Relaxed structures from a DFT study of interstitial Li at the In core of the 30° Shockley partial in InP (F-43m)

They can include metastable forms and reference structures, such as a clean host or a free molecule. Learned potentials proposed many of the starting structures, and made any amorphous part.

The defect in the dipole's cell (In288LiP288), relaxed in r2SCAN:
577
Lattice="22.3452 -20.4671 0.9988 21.172 20.4671 -0.9253 0 0 16.707" pbc="T T T"
P 13.004 9.79 -0.407
In 27.54 7.22 -0.253
P 27.511 9.774 -0.255
In 15.432 10.63 -0.277
In 29.903 10.643 -0.339
P 15.465 13.195 -0.252
P 17.893 6.386 -0.228
P 25.138 6.37 -0.195
In 20.311 7.223 -0.192
P 20.284 9.778 -0.208
In 22.696 10.624 -0.203
P 22.7 13.18 -0.163
In 17.894 14.028 -0.17
In 25.105 14.032 -0.198
In 25.208 3.817 -0.134
P 17.971 16.587 -0.072
P 25.132 16.587 -0.113
In 20.395 17.461 -0.055
In 15.857 0.44 0.034
In 22.935 0.41 0.023
P 13.52 -0.482 0.14
In 27.992 -2.986 0.234
In 13.548 -3.036 0.294
P 30.527 -7.229 0.39
P 32.967 -3.74 0.367
In 11.176 -6.567 0.485
In 32.947 -6.326 0.482
P 11.226 -4.053 0.496
P 8.737 -7.285 0.622
In 6.348 -3.008 0.74
In 35.396 -2.905 0.826
P 6.395 -0.446 0.874
In 4.063 0.467 0.995
P 42.98 -0.447 1.106
P 35.578 -0.335 1.208
In 40.598 0.425 1.193
P 4.406 3.002 1.245
In 6.86 3.831 1.306
P 6.921 6.388 1.419
P 9.975 -0.641 1.637
In 35.948 3.925 1.551
P 35.97 6.458 1.557
In 9.36 7.205 1.616
P 11.891 2.92 1.717
P 33.524 3.12 1.667
In 31.13 7.301 1.719
P 31.128 9.84 1.736
In 11.794 10.672 1.662
In 14.301 3.824 1.844
P 14.242 6.382 1.762
P 28.755 6.387 1.831
In 16.666 7.227 1.85
P 16.652 9.786 1.821
In 26.309 10.625 1.841
In 28.804 3.83 1.898
P 21.523 6.373 1.903
In 23.932 7.22 1.895
P 23.903 9.776 1.883
In 19.074 10.625 1.88
P 19.094 13.184 1.921
P 26.305 13.179 1.876
In 21.508 14.038 1.936
P 31.247 -0.464 1.986
P 19.181 2.973 1.954
P 26.416 2.965 1.96
In 21.592 3.818 1.969
P 21.57 16.596 2.03
In 23.981 17.464 2.002
P 24.171 -0.446 2.109
In 12.245 0.41 2.144
In 19.344 0.424 2.133
In 26.569 0.411 2.072
In 21.94 -16.619 2.249
P 16.945 -0.43 2.184
P 19.526 -17.483 2.299
P 22.005 -14.063 2.335
In 24.423 -13.213 2.34
In 21.995 -6.395 2.338
P 21.926 -3.84 2.262
In 17.101 -2.982 2.299
In 24.338 -2.998 2.27
In 17.211 -13.185 2.399
P 24.443 -10.654 2.371
P 17.202 -10.636 2.426
In 19.613 -9.793 2.375
In 26.865 -9.811 2.415
P 26.853 -7.252 2.384
P 19.583 -7.239 2.357
In 14.753 -6.404 2.448
P 14.708 -3.85 2.408
P 29.225 -3.845 2.357
In 31.644 -2.968 2.398
In 29.275 -6.404 2.459
In 9.963 -3.104 2.48
In 33.466 0.646 2.456
P 31.727 -10.684 2.559
In 12.374 -9.816 2.569
P 12.357 -7.269 2.61
P 34.161 -7.216 2.597
In 7.532 -6.438 2.719
In 36.591 -6.385 2.815
P 7.56 -3.888 2.778
In 7.827 0.427 2.806
P 36.645 -3.814 2.897
In 39.1 -3.01 3.01
P 2.982 -0.444 3.104
P 39.343 -0.455 3.227
In 0.598 0.433 3.167
In 36.955 0.397 3.317
P 8.134 2.927 3.377
P 37.1 2.97 3.584
In 10.592 3.723 3.746
P 10.584 6.309 3.726
In 34.773 7.274 3.672
In 32.359 3.975 3.822
P 32.348 6.5 3.792
In 12.999 7.213 3.832
P 13.005 9.788 3.77
In 29.921 10.66 3.838
In 27.548 7.237 3.923
P 27.522 9.791 3.921
In 15.427 10.642 3.896
P 15.45 13.21 3.916
P 15.525 2.969 3.97
P 30.025 2.956 3.963
In 17.95 3.816 4.027
In 25.209 3.82 4.042
P 17.886 6.373 3.95
P 25.148 6.376 3.98
In 20.305 7.218 3.987
P 20.286 9.776 3.969
In 22.699 10.628 3.975
P 22.716 13.188 4.013
In 17.879 14.04 4.005
In 25.125 14.047 3.98
In 30.102 0.375 4.115
P 22.811 2.966 4.065
P 17.941 16.6 4.104
P 25.193 16.608 4.062
In 20.365 17.461 4.122
P 27.719 -0.461 4.201
P 20.58 -0.441 4.207
In 15.658 0.424 4.235
In 22.972 0.415 4.189
P 23.129 -17.476 4.335
In 25.552 -16.614 4.34
In 20.718 -2.992 4.346
In 18.327 -16.621 4.401
P 25.628 -14.057 4.433
In 20.801 -13.207 4.43
P 23.205 -7.246 4.435
In 18.378 -6.396 4.449
P 25.558 -3.852 4.378
P 18.316 -3.843 4.38
In 27.976 -3.004 4.421
P 13.22 -0.438 4.368
P 18.39 -14.062 4.475
In 28.055 -13.212 4.499
P 20.812 -10.649 4.462
P 28.09 -10.649 4.515
In 16.003 -9.798 4.527
In 23.228 -9.803 4.456
P 15.975 -7.249 4.519
In 25.625 -6.408 4.462
P 32.985 -3.733 4.544
In 13.476 -2.987 4.475
P 13.601 -10.655 4.623
In 30.518 -9.8 4.628
P 30.53 -7.225 4.567
In 11.113 -6.359 4.673
In 32.95 -6.321 4.658
P 11.059 -3.77 4.69
P 8.732 -7.257 4.799
In 6.436 -3.002 4.91
In 35.451 -2.978 5.014
P 6.741 -0.444 5
In 4.299 0.425 5.138
In 33.596 0.649 5.239
P 42.874 -0.445 5.285
In 40.485 0.426 5.362
P 4.444 2.98 5.411
P 35.848 -0.472 5.466
In 6.884 3.815 5.462
P 6.932 6.377 5.582
In 35.957 3.908 5.691
P 35.979 6.45 5.745
In 9.365 7.204 5.784
In 11.793 10.67 5.838
P 11.84 2.884 5.924
P 33.567 3.113 5.876
P 14.228 6.359 5.943
In 31.137 7.29 5.903
P 31.129 9.831 5.912
In 14.271 3.793 6.033
In 28.809 3.83 6.036
P 28.756 6.386 6.002
In 16.654 7.217 6.023
P 16.646 9.781 5.991
In 26.308 10.618 6.019
P 19.188 2.973 6.127
P 26.417 2.965 6.132
In 21.599 3.817 6.146
P 21.526 6.371 6.079
In 23.935 7.217 6.069
P 23.902 9.772 6.06
In 19.068 10.624 6.052
P 19.093 13.184 6.086
P 26.299 13.171 6.06
In 21.508 14.04 6.104
P 31.452 -0.395 6.19
P 21.574 16.599 6.189
In 23.985 17.475 6.157
P 24.143 -0.45 6.303
P 16.966 -0.439 6.281
In 19.36 0.423 6.269
In 26.53 0.412 6.276
In 21.925 -16.616 6.429
P 21.922 -3.842 6.449
P 19.512 -17.483 6.476
P 22 -14.059 6.512
In 24.416 -13.201 6.518
P 24.445 -10.644 6.547
P 19.58 -7.238 6.542
In 21.993 -6.397 6.521
P 14.708 -3.86 6.535
P 29.254 -3.821 6.531
In 17.1 -2.99 6.455
In 24.334 -3 6.452
In 17.212 -13.184 6.577
P 17.204 -10.634 6.612
In 19.613 -9.792 6.557
In 26.869 -9.801 6.595
P 26.864 -7.24 6.561
In 14.757 -6.412 6.605
In 29.288 -6.385 6.636
In 31.677 -2.925 6.575
In 12.101 0.399 6.564
P 31.727 -10.687 6.734
In 12.373 -9.824 6.705
P 12.359 -7.278 6.699
P 34.159 -7.22 6.775
In 7.527 -6.455 6.91
In 9.927 -3.102 6.918
In 36.593 -6.407 7.011
P 7.529 -3.909 7
P 36.646 -3.846 7.118
In 39.087 -3.002 7.201
P 3.002 -0.43 7.187
In 7.685 0.446 7.231
In 0.607 0.433 7.272
P 39.315 -0.448 7.456
In 36.932 0.452 7.593
P 8.089 2.965 7.579
P 9.933 -0.632 7.745
P 37.102 3.006 7.764
In 34.761 7.287 7.845
In 10.561 3.743 7.941
P 10.573 6.322 7.905
P 13.004 9.789 7.946
In 32.354 3.911 7.971
P 32.354 6.458 7.968
In 12.995 7.215 8.009
In 29.91 10.632 8.016
P 15.554 2.973 8.142
P 29.996 2.997 8.135
P 17.892 6.387 8.124
In 27.548 7.215 8.102
P 20.283 9.778 8.143
P 27.514 9.769 8.099
In 15.432 10.628 8.075
In 22.695 10.625 8.15
P 15.465 13.192 8.099
In 30.163 0.45 8.222
P 22.812 2.963 8.245
In 17.965 3.834 8.197
In 25.216 3.815 8.221
P 25.143 6.369 8.159
In 20.31 7.223 8.16
P 22.698 13.181 8.188
In 17.891 14.036 8.177
In 25.104 14.032 8.155
P 25.131 16.587 8.238
P 27.778 -0.442 8.346
P 17.968 16.595 8.27
In 20.392 17.464 8.294
P 20.533 -0.435 8.393
In 15.857 0.44 8.388
In 22.936 0.41 8.379
P 23.136 -17.478 8.5
In 25.561 -16.617 8.498
In 20.699 -2.987 8.524
P 13.521 -0.483 8.494
In 18.334 -16.616 8.582
P 25.631 -14.06 8.598
In 20.804 -13.205 8.609
P 20.819 -10.648 8.639
In 23.233 -9.8 8.635
P 23.214 -7.243 8.612
In 18.363 -6.39 8.628
In 25.632 -6.4 8.637
P 18.293 -3.835 8.559
P 25.573 -3.843 8.552
In 13.548 -3.037 8.648
In 27.991 -2.988 8.59
P 18.395 -14.059 8.654
In 28.061 -13.225 8.666
P 28.09 -10.659 8.689
In 15.986 -9.793 8.705
P 15.955 -7.239 8.7
P 30.527 -7.231 8.744
P 32.974 -3.747 8.724
P 13.575 -10.627 8.802
In 30.517 -9.806 8.803
In 11.176 -6.57 8.84
In 32.947 -6.33 8.837
P 11.226 -4.055 8.85
P 8.739 -7.294 8.976
In 6.347 -3.007 9.093
In 35.414 -2.941 9.194
P 6.395 -0.445 9.225
In 4.063 0.467 9.344
P 42.965 -0.444 9.451
In 40.574 0.422 9.515
P 35.629 -0.403 9.621
P 4.405 3.001 9.598
In 6.859 3.831 9.659
P 6.921 6.388 9.773
In 35.933 3.891 9.872
P 35.971 6.438 9.913
P 9.975 -0.641 9.99
In 9.36 7.204 9.97
In 11.793 10.669 10.017
P 11.89 2.92 10.071
P 33.526 3.13 10.059
P 14.242 6.381 10.115
In 31.147 7.276 10.069
P 31.133 9.822 10.091
In 14.3 3.823 10.197
In 28.822 3.824 10.248
P 28.763 6.382 10.186
In 16.666 7.226 10.203
In 23.932 7.22 10.246
P 16.651 9.785 10.175
P 23.902 9.776 10.235
In 19.073 10.625 10.231
In 26.309 10.624 10.192
P 26.304 13.179 10.229
P 31.26 -0.459 10.339
P 19.181 2.973 10.306
P 26.428 2.965 10.314
In 21.593 3.819 10.321
P 21.522 6.373 10.255
P 19.094 13.183 10.267
In 21.507 14.038 10.287
In 26.571 0.411 10.428
P 21.57 16.597 10.378
In 23.981 17.465 10.353
P 16.945 -0.43 10.538
P 24.173 -0.446 10.464
In 12.244 0.409 10.497
In 19.344 0.424 10.487
In 21.939 -16.62 10.602
P 21.926 -3.84 10.616
In 24.338 -2.997 10.623
In 33.508 0.652 10.622
P 19.53 -17.486 10.651
P 22.006 -14.063 10.688
In 24.424 -13.212 10.694
P 24.444 -10.654 10.724
In 19.611 -9.793 10.728
P 26.855 -7.25 10.737
P 19.582 -7.239 10.711
In 21.994 -6.395 10.692
P 29.23 -3.842 10.71
In 17.101 -2.982 10.652
In 31.649 -2.962 10.748
In 17.204 -13.19 10.75
P 17.202 -10.639 10.78
In 26.866 -9.81 10.769
In 14.752 -6.406 10.802
In 29.277 -6.401 10.813
P 14.708 -3.851 10.762
In 9.963 -3.104 10.833
P 31.726 -10.686 10.913
In 12.374 -9.82 10.923
P 12.356 -7.272 10.965
P 34.162 -7.22 10.952
In 7.532 -6.439 11.069
P 7.559 -3.889 11.13
In 36.597 -6.406 11.176
In 7.826 0.427 11.158
P 36.661 -3.842 11.264
In 39.109 -3.019 11.363
P 2.983 -0.443 11.452
In 0.599 0.433 11.507
P 39.373 -0.466 11.583
In 36.987 0.37 11.691
P 8.133 2.927 11.73
P 37.101 2.954 11.921
In 34.775 7.268 12.017
In 10.592 3.723 12.1
P 10.583 6.308 12.08
P 13.005 9.786 12.124
In 32.369 3.964 12.18
P 32.352 6.493 12.165
In 12.999 7.211 12.186
In 29.92 10.66 12.183
P 15.524 2.969 12.323
P 30.03 2.958 12.33
P 17.885 6.373 12.303
P 25.147 6.376 12.332
In 20.304 7.218 12.339
In 27.548 7.237 12.271
P 20.285 9.777 12.321
P 27.522 9.791 12.272
In 15.429 10.634 12.254
In 22.698 10.629 12.327
P 15.454 13.2 12.279
In 25.124 14.048 12.331
P 22.811 2.966 12.416
In 17.95 3.815 12.379
In 25.209 3.821 12.39
P 22.715 13.189 12.365
In 17.884 14.027 12.357
P 25.191 16.609 12.414
In 22.972 0.415 12.543
In 30.117 0.38 12.471
P 17.953 16.586 12.452
In 20.373 17.456 12.476
P 27.73 -0.458 12.554
P 20.58 -0.441 12.561
In 15.658 0.424 12.589
P 23.128 -17.476 12.69
In 18.322 -16.626 12.745
In 25.551 -16.614 12.694
P 25.56 -3.851 12.731
P 18.316 -3.844 12.733
In 20.717 -2.992 12.699
P 13.22 -0.438 12.722
P 18.39 -14.066 12.825
P 25.628 -14.057 12.787
In 20.8 -13.209 12.781
P 20.812 -10.651 12.815
In 23.228 -9.803 12.809
P 23.206 -7.246 12.788
In 18.377 -6.397 12.802
In 25.626 -6.407 12.815
In 13.476 -2.987 12.828
In 27.978 -3.002 12.773
In 28.055 -13.211 12.853
P 28.09 -10.648 12.869
In 16.002 -9.8 12.879
P 15.975 -7.251 12.873
P 30.532 -7.223 12.92
P 32.99 -3.728 12.897
P 13.602 -10.659 12.978
In 30.519 -9.798 12.982
In 11.112 -6.359 13.024
In 32.952 -6.317 13.011
P 11.058 -3.77 13.043
P 8.731 -7.257 13.149
In 6.435 -3.002 13.261
In 35.46 -2.98 13.363
P 6.74 -0.443 13.352
In 33.586 0.624 13.414
In 4.298 0.426 13.49
P 42.902 -0.451 13.637
In 40.524 0.426 13.695
P 35.847 -0.469 13.834
P 4.444 2.98 13.765
In 6.884 3.815 13.815
P 6.933 6.378 13.936
In 35.966 3.904 14.016
P 35.98 6.443 14.096
In 9.365 7.205 14.138
In 31.124 7.31 14.246
In 11.794 10.672 14.191
P 11.84 2.884 14.278
P 33.575 3.075 14.273
P 14.229 6.359 14.297
P 16.648 9.778 14.349
P 31.125 9.847 14.265
In 14.271 3.793 14.387
In 28.793 3.835 14.384
P 21.524 6.372 14.431
P 28.75 6.392 14.356
In 16.655 7.215 14.379
In 23.933 7.218 14.42
P 23.901 9.773 14.412
In 19.07 10.62 14.407
In 26.306 10.619 14.369
P 19.095 13.18 14.443
P 26.298 13.172 14.412
P 31.482 -0.38 14.548
P 19.188 2.973 14.48
P 26.407 2.965 14.484
In 21.598 3.818 14.497
In 21.51 14.038 14.459
P 21.577 16.597 14.546
In 23.987 17.474 14.511
P 16.966 -0.439 14.634
In 19.359 0.423 14.622
In 26.533 0.411 14.626
P 24.146 -0.45 14.656
P 19.505 -17.484 14.828
In 21.922 -16.617 14.783
P 21.922 -3.843 14.802
In 17.1 -2.99 14.808
In 24.334 -3 14.805
P 21.999 -14.06 14.865
In 17.214 -13.187 14.925
In 24.416 -13.202 14.872
P 24.445 -10.644 14.9
In 19.613 -9.794 14.909
In 26.869 -9.8 14.949
P 19.58 -7.24 14.896
P 26.865 -7.238 14.914
In 21.992 -6.397 14.874
P 14.708 -3.859 14.888
P 29.256 -3.817 14.882
In 31.676 -2.914 14.923
In 12.1 0.399 14.917
P 17.203 -10.637 14.965
In 14.757 -6.411 14.958
In 29.289 -6.382 14.988
P 31.728 -10.686 15.087
In 12.373 -9.821 15.054
P 12.359 -7.276 15.052
P 34.159 -7.217 15.128
In 7.526 -6.452 15.26
In 9.926 -3.101 15.271
In 36.593 -6.404 15.368
P 7.528 -3.907 15.353
P 36.646 -3.839 15.476
P 3.009 -0.43 15.543
In 39.102 -3.042 15.553
In 0.616 0.434 15.631
In 7.683 0.446 15.585
P 39.416 -0.491 15.811
In 37.073 0.382 15.91
P 8.089 2.965 15.932
P 9.932 -0.631 16.099
P 37.077 2.972 16.119
In 34.768 7.297 16.189
In 10.561 3.743 16.294
In 32.294 3.983 16.32
P 10.574 6.323 16.259
P 32.347 6.505 16.319
Li 34.462 1.706 16.415
In 12.995 7.216 16.362
P 15.554 2.973 16.496
P 29.974 3.002 16.488
In 30.169 0.453 16.57
P 22.807 2.963 16.598
In 17.966 3.834 16.551
P 20.532 -0.436 16.746
P 27.782 -0.438 16.698
P 23.136 -17.477 16.854
In 18.329 -16.623 16.937
In 25.562 -16.616 16.852
P 18.293 -3.835 16.912
P 25.574 -3.842 16.905
In 20.7 -2.987 16.877
P 18.388 -14.066 17.006
P 25.631 -14.06 16.952
In 20.801 -13.21 16.962
In 28.061 -13.224 17.02
P 20.816 -10.652 16.993
P 28.091 -10.658 17.043
In 23.231 -9.802 16.988
P 23.214 -7.244 16.965
In 18.364 -6.39 16.981
In 25.632 -6.399 16.99
In 15.988 -9.79 17.057
P 15.955 -7.237 17.053
P 13.575 -10.621 17.153
In 30.517 -9.804 17.156
